Calculated properties

Calculations on a (001) surface slab of Ti3Ni (≈8 Å thick, Ni → Cu substitution at the outermost Ni sites) with PBEsol yield a DOS within ~0.2 eV of E_F of 1.519 states/eV per atom. With r2SCAN, we obtain for a (100) slab of V6Mo (space group C2/m) (t_film = 17.8 Å) a DOS within ~0.2 eV of E_F of 1.373 states/eV per atom. With BEEF-vdW, we obtain for Pt5Al (space group Cmmm) a DOS within ~0.2 eV of E_F of 0.855 states/eV per atom. Calculations on Rh4NiZn (space group C2/m) with PBEsol yield a DOS within ~0.2 eV of E_F of 1.441 states/eV per atom.